PBE0-D3(BJ)//ωB97X-D3(BJ) predicts that the product-side complex in the gas-phase protolytic ligand exchange PtF6 + N2H4 → Pt(NH2NH)F5 + HF (triplet state) (remark: not checked against measurements; strong spin-orbit coupling is left out) has a H − H(separated reactants) at 298 K of -367.4 kJ/mol. PBE0-D3(BJ)//ωB97X-D3(BJ) gives the product complex (PC) for the ligand exchange InF3(g) + Ga(CH3)3(g) → In(CH3)F2(g) + Ga(CH3)2F(g) (singlet spin state) (remark: not checked against measurements) a H − H(separated reactants) at 298 K of -271.9 kJ/mol. PBE0-D3(BJ)//ωB97X-D3(BJ) predicts that the RhCl3···H2S precursor complex on the gas-phase oxidative-addition pathway to RhH(SH)Cl3 (singlet spin state) (remark: not checked against measurements; a ground state's spin is unsure) has a H − H(separated reactants) at 298 K of -110.6 kJ/mol. ωB97M-V//ωB97X-D3(BJ) gives the product complex of the gas-phase abstraction Ru(C2H5)Cp(CO)2 + O → Ru(CH3CH)Cp(CO)2 + OH (triplet state) (remark: not checked against measurements) a H − H(separated reactants) at 298 K of -56.5 kJ/mol. PW6B95-D3(BJ)//ωB97X-D3(BJ) predicts that the pre-reaction complex of the gas-phase oxygen-atom transfer Mo(CH2CHCHCH2)2 + N2O → MoO(CH2CHCHCH2)2 + N2 (triplet state) (remark: not checked against measurements) has a H − H(separated reactants) at 298 K of -27.3 kJ/mol. PBE0-D3(BJ)//ωB97X-D3(BJ) (ωB97X-V for some structures) predicts that the product complex (PC) for the ligand exchange MoF5(g) + AlH(CH3)2(g) → MoHF4(g) + Al(CH3)2F(g) (doublet state) (remark: not checked against measurements) has a H − H(separated reactants) at 298 K of -219.0 kJ/mol. PBE0-D3(BJ)//ωB97X-D3(BJ) gives the reactant complex of the gas-phase ligand exchange WH2Cl3 + SiH4 → WH3Cl2 + SiH3Cl (doublet) (remark: not checked against measurements; a structure keeps a stray imaginary mode; strong spin-orbit coupling is left out) a H − H(separated reactants) at 298 K of -19.5 kJ/mol. PBE0-D3(BJ)//ωB97X-D3(BJ) predicts that the prereaction complex for the ligand exchange HfI4(g) + In(CH3)3(g) → Hf(CH3)I3(g) + In(CH3)2I(g) (singlet spin state) (remark: not checked against measurements) has a H − H(separated reactants) at 298 K of -37.3 kJ/mol. ωB97M-V//ωB97X-D3(BJ) gives the Nb(CH3)3Cl2···Cl pre-reaction complex for gas-phase abstraction leading to Nb(CH2)(CH3)2Cl2 + HCl (doublet state) (remark: not checked against measurements) a H − H(separated reactants) at 298 K of -35.3 kJ/mol. r2SCAN-D4//ωB97X-D3(BJ) predicts that the reactant complex of the gas-phase abstraction Sc(Me-amd)3 + OH → Sc(CH3NC(CH2)NCH3)(Me-amd)2 + H2O (doublet; Me-amd: N,N'-dimethylacetamidinate) (remark: not checked against measurements) has a H − H(separated reactants) at 298 K of -160.4 kJ/mol. r2SCAN-D4//ωB97X-D3(BJ) predicts that the product-side complex in the gas-phase protolytic ligand exchange WCl4F + HF → WCl3F2 + HCl (doublet state) (remark: not checked against measurements; strong spin-orbit coupling is left out) has a H − H(separated reactants) at 298 K of -56.8 kJ/mol. PW6B95-D3(BJ)//ωB97X-D3(BJ) gives the reactant complex of the gas-phase ligand exchange TaH3Cp2 + AlCl3 → TaH3CpCl + AlCpCl2 (singlet spin state) (remark: not checked against measurements) a H − H(separated reactants) at 298 K of -139.7 kJ/mol. PW6B95-D3(BJ)//ωB97X-D3(BJ) gives the AlH(CH3)2···F pre-reaction complex for gas-phase abstraction leading to AlH(CH2)(CH3) + HF (doublet state) (remark: not checked against measurements) a H − H(separated reactants) at 298 K of -350.0 kJ/mol. ωB97M-V//ωB97X-D3(BJ) gives the reactant complex of the gas-phase protolysis MoOCl3 + H2O2 → MoO(OOH)Cl2 + HCl (doublet) (remark: not checked against measurements) a H − H(separated reactants) at 298 K of -84.9 kJ/mol. ωB97M-V//ωB97X-D3(BJ) predicts that an intermediate of the gas-phase addition MoO2(acac)2 + BH3 → MoH(O)(BH2O)(acac)2 (singlet, with both the old and the new bonds; acac: acetylacetonate) (remark: not checked against measurements) has a H − H(separated reactants) at 298 K of -83.1 kJ/mol. PBE0-D3(BJ)//ωB97X-D3(BJ) predicts that the reactant complex of the gas-phase oxidative addition NbHCp2 + SiH2Cl2 → NbH2(SiHCl2)Cp2 (triplet state) (remark: not checked against measurements) has a H − H(separated reactants) at 298 K of -22.7 kJ/mol. ωB97M-V//ωB97X-D3(BJ) gives the prereaction complex for the ligand exchange Ta(CH3O)5(g) + Zn(C2H5)2(g) → Ta(C2H5)(CH3O)4(g) + Zn(C2H5)(CH3O)(g) (singlet spin state) (remark: not checked against measurements) a H − H(separated reactants) at 298 K of -51.8 kJ/mol. r2SCAN-D4//ωB97X-D3(BJ) gives the product complex of the gas-phase abstraction Al(CH3CH(CH3)O)(CH3)2 + NH2 → Al(CH3CH(CH3)O)(CH2)(CH3) + NH3 (doublet state) (remark: not checked against measurements) a H − H(separated reactants) at 298 K of -132.2 kJ/mol. PW6B95-D3(BJ)//ωB97X-D3(BJ) gives the gas-phase adduct of SiHCl(OH)2 with H2O preceding protonolysis to SiH(OH)3 and HCl (singlet spin state) (remark: not checked against measurements) a H − H(separated reactants) at 298 K of -25.8 kJ/mol. r2SCAN-D4//ωB97X-D3(BJ) gives the pre-reaction complex of the gas-phase ligand exchange Ti(CH3)Cl3 + SiH3N(CH3)2 → Ti(N(CH3)2)Cl3 + SiH3CH3 (singlet spin state) (remark: not checked against measurements) a H − H(separated reactants) at 298 K of -28.5 kJ/mol. r2SCAN-D4//ωB97X-D3(BJ) gives the post-reaction complex for the gas-phase silyl transfer MoCl4 + Si2Cl6 → Mo(SiCl3)Cl3 + SiCl4 (triplet state) (remark: not checked against measurements) a H − H(separated reactants) at 298 K of -20.5 kJ/mol. PW6B95-D3(BJ)//ωB97X-D3(BJ) predicts that the product-side complex in the gas-phase protolytic ligand exchange Rh(CH2CHCH2)3 + HBr → Rh(CH2CHCH2)2Br + CH3CHCH2 (singlet spin state) (remark: not checked against measurements) has a H − H(separated reactants) at 298 K of -124.7 kJ/mol. r2SCAN-D4//ωB97X-D3(BJ) predicts that the reactant complex of the gas-phase reaction MoCp2 + Si(OH)(CH3)(OSiH3)2 → MoH(OSi(CH3)(OSiH3)2)Cp2 (triplet; second reactant: a molecular model of a silanol beside a methyl; surface modeled: a low-k organosilicate) (remark: not checked against measurements) has a H − H(separated reactants) at 298 K of -41.9 kJ/mol. PW6B95-D3(BJ)//ωB97X-D3(BJ) gives the product complex of the gas-phase protolysis Mo(CH2CHCH2)Cp(CO)2 + CH3CH(CH3)OH → Mo(CH3CH(CH3)O)Cp(CO)2 + CH3CHCH2 (singlet spin state) (remark: not checked against measurements) a H − H(separated reactants) at 298 K of 10.3 kJ/mol.